Simulation summary

ZrNbMn₄ (No. 216), neutral Nb_Mn center, periodic cell with 24 atoms; DFT-r2SCAN; mean outward shift of the defect site's first shell of neighbours 0.043 Å; largest shift of a host atom 0.064 Å
LaPdBi₂ (No. 12), neutral V_Pd center, periodic cell with 32 atoms; DFT-PBEsol; mean outward shift of the defect site's first shell of neighbours -0.108 Å; largest shift of a host atom 0.121 Å
ordered Zr₀.₂₅Ti₀.₇₅Fe (No. 123), neutral V_Ti center (site 3 of 3), periodic cell with 32 atoms; DFT-r2SCAN; mean outward shift of the defect site's first shell of neighbours 0.053 Å; largest shift of a host atom 0.124 Å
ordered In₀.₅Ga₀.₅S₀.₂₅Se₀.₇₅ (No. 1), neutral V_Se center (site 4 of 6), periodic cell with 32 atoms; r2SCAN+D3(BJ); mean outward shift of the defect site's first shell of neighbours -0.131 Å; largest shift of a host atom 0.424 Å
SrPd₃CuB (No. 191), neutral V_B center, periodic cell with 36 atoms; DFT-r2SCAN; mean outward shift of the defect site's first shell of neighbours 0.022 Å; largest shift of a host atom 0.120 Å
In4GaAl3N8 (Pm), neutral Ga-on-In antisite (site 4 of 4), 32-atom cell; DFT-r2SCAN; mean outward shift of the defect site's first shell of neighbours -0.154 Å; largest shift of a host atom 0.167 Å
Mg3CdZn3O7 (Cm), neutral Zn vacancy (site 3 of 3), 28-atom cell; DFT-r2SCAN; mean outward shift of the defect site's first shell of neighbours 0.312 Å; largest shift of a host atom 0.367 Å
Ta2NbRu4Co5 (Pm), neutral Co vacancy (next to 4 Co, 2 Nb, 4 Ru and 2 Ta), 24-atom cell; DFT-r2SCAN; mean outward shift of the defect site's first shell of neighbours -0.005 Å; largest shift of a host atom 0.130 Å
CoPSe (No. 198), neutral V_Se center, periodic cell with 48 atoms; DFT-r2SCAN; mean outward shift of the defect site's first shell of neighbours -0.029 Å; largest shift of a host atom 0.275 Å
NbCo₄Ni (No. 216), neutral Nb_Ni center, periodic cell with 24 atoms; DFT-r2SCAN; mean outward shift of the defect site's first shell of neighbours 0.046 Å; largest shift of a host atom 0.087 Å
SrAg₂InGa (No. 44), neutral V_Sr center, periodic cell with 25 atoms; DFT-r2SCAN; mean outward shift of the defect site's first shell of neighbours -0.019 Å; largest shift of a host atom 0.111 Å
La₂AgCu₄Ge₃ (No. 115), neutral V_Ge center (5-fold site), periodic cell with 30 atoms; DFT-r2SCAN; mean outward shift of the defect site's first shell of neighbours -0.448 Å; largest shift of a host atom 2.612 Å